DFT results

According to r2SCAN, a Ga atom (bonded to 4 O; 3.50 Å from the defect) at an O vacancy holding two H (charge 0; as two H on metals; the missing O was bonded to 3 In; nearest metals In at 2.0 Å, In at 2.4 Å, In at 2.5 Å, In at 2.6 Å and In at 3.1 Å) in amorphous oxide with a metal composition of In:Ga:Zn = 5:1:6 (remark: such values missed their lab check; a learned potential made the glass; includes a lasting rearrangement of the glass) has a quadrupole coupling C_Q of ⁷¹Ga of 18.2 MHz and a field-gradient asymmetry η of 0.85.
According to r2SCAN with semicore states, a Ga atom (bonded to 4 O at 1.81 to 1.89 Å) (the 3rd highest in coupling of 3 such) in non-crystalline In-Ga oxide of metal composition In:Ga = 1:2 (pristine structure from quench run 2) (remark: such values missed their lab check; a learned potential made the glass) has a quadrupole coupling C_Q of ⁷¹Ga of -25.1 MHz.
At the r2SCAN level, a Ga atom (bonded to 4 O; 3.52 Å from the defect) at interstitial H (charge -1; as a hydroxyl; nearest metals Ga at 2.5 Å, Ga at 2.6 Å, Zn at 2.7 Å, Zn at 2.7 Å and Zn at 3.0 Å) in amorphous oxide with a metal composition of In:Ga:Zn = 2:1:2 (remark: such values missed their lab check; a learned potential made the glass; it may ionize in a larger cell; metals trap two of the electrons, and in HSE06 such forms are almost never as stable as charge +1; includes a lasting rearrangement of the glass) shows a quadrupole coupling C_Q of ⁷¹Ga of -15.7 MHz and a field-gradient asymmetry η of 0.55.
At the HSE06 on r2SCAN geometries level, a Ga atom (bonded to 4 O; 3.90 Å from the defect) at an O vacancy (charge +2; the missing O was bonded to 2 Ga and 1 Zn; nearest metals Zn at 2.2 Å, Ga at 2.3 Å, Ga at 2.6 Å, Zn at 3.3 Å and Zn at 3.5 Å) in amorphous oxide with a metal composition of In:Ga:Zn = 1:2:1 (remark: such values missed their lab check; a learned potential made the glass; the sign means little, as η is near 1) shows a quadrupole coupling C_Q of ⁷¹Ga of -14.0 MHz.
At the LAK on r2SCAN geometries level, a Ga atom (bonded to 4 O at 1.80 to 1.86 Å) (the higher in coupling of 2 such) in amorphous oxide with a metal composition of In:Ga:Zn = 2:2:1 (pristine structure from quench run 2) (remark: such values missed their lab check; a learned potential made the glass) shows a quadrupole coupling C_Q of ⁷¹Ga of 19.9 MHz.
At the r2SCAN level, a Ga atom (bonded to 4 O; 3.79 Å from the defect) at an O vacancy (charge 0; the missing O was bonded to 2 Ga and 1 Zn; nearest metals Zn at 1.6 Å, Ga at 1.6 Å, Ga at 2.7 Å, Zn at 3.7 Å and Ga at 3.7 Å) in non-crystalline Ga-Zn oxide of metal composition Ga:Zn = 1:1 (remark: such values missed their lab check; a learned potential made the glass) shows a quadrupole coupling C_Q of ⁷¹Ga of 12.5 MHz and a field-gradient asymmetry η of 0.54.
At the HSE06 on r2SCAN geometries level, a Ga atom (bonded to 4 O; 3.96 Å from the defect) at an O vacancy (charge 0; the missing O was bonded to 1 In, 2 Ga and 1 Zn; nearest metals In at 1.2 Å, Ga at 1.7 Å, Ga at 2.3 Å, Zn at 2.6 Å and In at 3.6 Å) in amorphous phase of InGaZnO$_4$ (270 K/ps quench) (remark: such values missed their lab check; a learned potential made the glass) shows a quadrupole coupling C_Q of ⁷¹Ga of 13.0 MHz.
According to r2SCAN with semicore states, a Ga atom (bonded to 4 O at 1.82 to 1.98 Å) in amorphous In-Ga oxide (In:Ga = 3:1) (defect-free, quenched sample 1) (remark: such values missed their lab check; a learned potential made the glass) has a quadrupole coupling C_Q of ⁷¹Ga of 23.0 MHz.
According to r2SCAN, a Ga atom (bonded to 4 O; 2.77 Å from the defect) at interstitial H (charge +1; as a hydroxyl; nearest metals Ga at 2.5 Å, Ga at 2.7 Å, In at 2.7 Å, In at 2.7 Å and Ga at 2.8 Å) in non-crystalline In-Ga oxide of metal composition In:Ga = 1:1 (remark: such values missed their lab check; a learned potential made the glass) has a quadrupole coupling C_Q of ⁷¹Ga of -11.1 MHz and a field-gradient asymmetry η of 0.73.
At the HSE06 on r2SCAN geometries level, a Ga atom (bonded to 4 O; 3.67 Å from the defect) at interstitial H (charge -1; as a hydroxyl; nearest metals Ga at 2.4 Å, Zn at 2.6 Å, In at 3.0 Å, Ga at 3.1 Å and Zn at 3.3 Å) in amorphous In-Ga-Zn oxide (In:Ga:Zn = 1:3:2) (remark: such values missed their lab check; a learned potential made the glass; metals trap two of the electrons, and in HSE06 such forms are almost never as stable as charge +1; includes a lasting rearrangement of the glass) shows a quadrupole coupling C_Q of ⁷¹Ga of -16.0 MHz.
According to LAK on r2SCAN geometries, a Ga atom (bonded to 4 O; 2.83 Å from the defect) at interstitial H (charge -1; as H on metal; nearest metals Ga at 1.8 Å, In at 1.8 Å, Zn at 2.5 Å, In at 2.8 Å and Ga at 2.8 Å) in amorphous oxide with a metal composition of In:Ga:Zn = 4:2:3 (remark: such values missed their lab check; a learned potential made the glass; usually not the lowest form at this charge) has a quadrupole coupling C_Q of ⁷¹Ga of 14.5 MHz.
At the r2SCAN level, a Ga atom (bonded to 4 O; to 5 O without the defect; 2.48 Å from the defect) at an O vacancy (charge +2; the missing O was bonded to 4 Ga; nearest metals Ga at 2.2 Å, Ga at 2.2 Å, Ga at 2.5 Å, Ga at 2.7 Å and Ga at 3.5 Å) in non-crystalline In-Ga oxide of metal composition In:Ga = 1:5 (remark: such values missed their lab check; a learned potential made the glass) shows a quadrupole coupling C_Q of ⁷¹Ga of 31.4 MHz and a field-gradient asymmetry η of 0.46.